Computed values

When the reaction Rh(chd)* → Rh(cyclo[CH2CHCHCHCHCH])* + H* on Rh(111) (chd: 1,3-cyclohexadiene) is calculated with harmonic transition-state theory on rev-vdW-DF2 (remark: this method missed its lab check on barriers), the log10 of the rate constant of the forward reaction in s⁻¹ at 200 °C is 6.8, the log10 of the rate constant of the forward reaction in s⁻¹ at 300 °C is 7.7, the log10 of the rate constant of the forward reaction in s⁻¹ at 400 °C is 8.3 and the log10 of the reverse rate constant in s⁻¹ at 300 °C, per site at unit coverages is 3.4.
When CH₂C(C)CH* + O* -> CH₂C(C)C* + OH* on Ru (0001) is calculated with harmonic transition-state theory on rev-vdW-DF2 (remark: this method missed its lab check on barriers), the lg(kf/s⁻¹) at 200 °C, site-normalised, unit coverages is -4.8, the lg(kf/s⁻¹) at 300 °C, site-normalised, unit coverages is -1.6, the lg(kf/s⁻¹) at 400 °C, site-normalised, unit coverages is 0.6 and the log10 of the reverse rate constant in s⁻¹ at 300 °C, per site at unit coverages is 5.7.
When H loss from CHNH₂* to give CHNH* and H* on Si-terminated C49-TiSi₂(021) (a axis shortest, b axis longest) is calculated with harmonic transition-state theory on r2SCAN+rVV10//rev-vdW-DF2 (remark: the same calculation in rev-vdW-DF2 missed its lab check on barriers; the surface itself rearranges), the log10 of the rate constant of the forward reaction in s⁻¹ at 200 °C is 4.5, the log10 of the rate constant of the forward reaction in s⁻¹ at 300 °C is 6.0, the log10 of the rate constant of the forward reaction in s⁻¹ at 400 °C is 7.0 and the log10 of the reverse rate constant in s⁻¹ at 300 °C, per site at unit coverages is 2.0.
We ran harmonic transition-state theory on optB88-vdW//rev-vdW-DF2 on the reaction TiCl4* + Al* → TiCl3* + AlCl* on Al-terminated γ-TiAl(110) (remark: the same calculation in rev-vdW-DF2 missed its lab check on barriers; the saddle is only one stage's, and another may be higher; DFT didn't follow the whole path) and found that its lg(kf/s⁻¹) at 200 °C, site-normalised, unit coverages is 10.4, its lg(kf/s⁻¹) at 300 °C, site-normalised, unit coverages is 10.8, its lg(kf/s⁻¹) at 400 °C, site-normalised, unit coverages is 11.0 and its log10 of the reverse rate constant in s⁻¹ at 300 °C, per site at unit coverages is 6.6.